When Ni3Fe (Cu3Au type, Pm-3m) is measured, the ordered moment is 2.99 μB (for Fe, ordered state). At the vdW-DF-cx level, the Ni-Fe compound Ni₃Fe (space group I4/mmm, #139) shows a density of states within about 0.4 eV of the Fermi level of 1.020 states/eV per atom, a spin polarisation near the Fermi level of -52.96 % and a largest spin moment on one atom of 2.730 μB.